Computed values

Within PBEsol+D3(BJ), substitutional Br on the Se site (site 2 of 3) in ordered GaTe0.25Se0.75 (space group #156) (1 of 12 replaced) (remark: doubtful) is found to have a calculated largest spacing between adjacent energy levels near the Fermi level of 0.211 eV.
Within PET-OMat-S (machine-learned potential), Bi substituting for Sn in GeSiCSn (space group P3m1) (1 in 9) is found to have a substitution energy E_sub of 1.40 eV.
Within DFT (PBEsol), Mg3SSe2 (space group #36) is found to have a formation energy from the elements of -1.29 eV atom⁻¹.
Within DFT (PBE), the neutral S vacancy (site 2 of 5) in ordered Cd0.4Zn0.6S (space group #8) (30-atom cell, chemical potentials of the pure elements) (remark: doubtful: it includes the strain energy of another functional's geometry) is found to have an E_form of 2.82 eV.
a ScSi4Zr3(100) slab (space group #44) (7.6 Å thick) was studied in DFT-LDA (remark: doubtful: it includes the strain energy of another functional's geometry), where its surface formation energy equals 2.57 J/m2.
When AlP (F-43m) is measured, the formation enthalpy is -166.5 kJ/mol, or -0.8628 eV/atom (single crystal, 298 K). wurtzite AlP (space group P63mc) was studied in WC (remark: doubtful: it includes the strain energy of another functional's geometry), where its formation energy from the elements equals -0.60 eV atom⁻¹.
ordered Sc0.5Al0.5N (space group #65) (biaxially strained by +1.6% in the (110) plane ({100} in cubic notation)) was studied in r2SCAN+rVV10, where its calculated largest spacing between adjacent energy levels near the Fermi level equals 1.090 eV and its calculated E_LUMO − E_HOMO equals 1.090 eV.
Within DFT (PBE), BrCdInS2 (space group #12) is found to have a formation energy from the elements of -0.66 eV atom⁻¹.